Within r2SCAN+rVV10//rev-vdW-DF2, the surface dissociation step NHNH(ad) → 2 NH(ad) on ruthenium(10-11) (remark: not checked against measurements) is found to have a reaction energy at infinite separation of the adsorbed species of -1.95 eV.